hexagonal LaCo3Al2 [P6/mmm] | PBEsol+DMFT | calculated band-gap energy: 0.00 eV
Nb7Mo [P4/mmm] | DFT-LDA | calculated band-gap energy: 0.00 eV
rhombohedral Sc6WO12 [R-3] | HISS | calculated band-gap energy: 5.61 eV
monoclinic Au2Al2SSe3 [C2] | HSE06 hybrid DFT | calculated band-gap energy: 2.72 eV
KAg2SbSe4 [I-42m], -1% biaxial strain in the (100) plane | HSE06 hybrid DFT | calculated band-gap energy: 1.06 eV
cubic Lu6In2O [Fm-3m] | DFT-LDA | calculated band-gap energy: 0.00 eV
tetragonal CuZn2AlTe4 [I-42m] | HSE06 hybrid DFT | calculated band-gap energy: 2.19 eV
tetragonal Mg2La2Sb2N [I4/mmm] | r2SCAN+D3(BJ) | calculated band-gap energy: 0.00 eV
monoclinic Fe2Co [C2/m] | HSE06 hybrid DFT | calculated band-gap energy: 0.00 eV
rhombohedral SnGeO3 [R-3] | rVV10 | calculated band-gap energy: 2.13 eV
cubic NaBaLaWO6 [F-43m] | HSE06 hybrid DFT | calculated band-gap energy: 3.93 eV
tetragonal MgSc2Cu [P4/mmm] | HSE06 hybrid DFT | calculated band-gap energy: 0.00 eV
tetragonal ordered Mg0.5Zn0.5Te [P-4m2], under biaxial strain of +1% in the (100) plane | DFT (PBEsol) | calculated band-gap energy: 1.43 eV
Zr2AgZn6 [P6/mmm] | rev-vdW-DF2 | calculated band-gap energy: 0.00 eV
trigonal Mg2PbS3 [P-3m1], under biaxial strain of +1% in the (0001) plane | HSE06 hybrid DFT | calculated band-gap energy: 1.93 eV
orthorhombic AgIn2NiBi2 [F222] | PBEsol+DMFT | calculated band-gap energy: 0.00 eV
tetragonal AgAuIn2S4 [I-4] | r2SCAN+SOC | calculated band-gap energy: 0.16 eV
orthorhombic Y2Zn4AlGa3 [C222] | HSE06 hybrid DFT | calculated band-gap energy: 0.00 eV
tetragonal ordered CaS0.25Se0.75 [P4/mmm] | DD-RSH-CAM | calculated band-gap energy: 3.77 eV
Hf2InC [R3m] | HSEsol | calculated band-gap energy: 0.00 eV [experiment: Hf2InC (211 MAX phase, P63/mmc): band gap 0 eV (a metal, no gap)]
orthorhombic Ir2Pt [Immm] | HISS+SOC | calculated band-gap energy: 0.00 eV
rhombohedral Ba2CaZn3O3S3 [R3] | HSE06 hybrid DFT | calculated band-gap energy: 3.63 eV
cubic GdCu4In [F-43m] | HSE06 hybrid DFT | calculated band-gap energy: 0.00 eV
rhombohedral SnS2 [R-3m], ε_[1-100] = +4.5%, uniaxial | PBEsol0 | calculated band-gap energy: 2.50 eV [experiment: SnS2 (P-3m1): band gap 2.28 eV (single crystal, p-type, halogen-free vapor transport, 5% excess sulfur)]
hexagonal Cd2MnS3 [P63mc], under biaxial strain of +3% in the (11-20) plane | WC (remark: not the ground state) | calculated band-gap energy: 0.44 eV
Ba2AuN [R3m] | DFT-LDA | calculated band-gap energy: 0.81 eV
monoclinic Ti3Nb2AlRu6 [C2/m] | HISS | calculated band-gap energy: 0.00 eV
rhombohedral Sn3SeS5 [R3] | DFT-LDA | calculated band-gap energy: 1.09 eV
rhombohedral ScZn3AlO6 [R3m] | DD-r2SCANH | calculated band-gap energy: 5.08 eV
TlCdRhCl6 [P312], +1% biaxial strain in the (10-10) plane, other dimensions held | HISS+SOC | calculated band-gap energy: 3.93 eV
In2PAs [R-3m] | HSE06 hybrid DFT | calculated band-gap energy: 0.90 eV
tetragonal ZrScPd4Zn6 [I4mm] | HSE06 hybrid DFT | calculated band-gap energy: 0.00 eV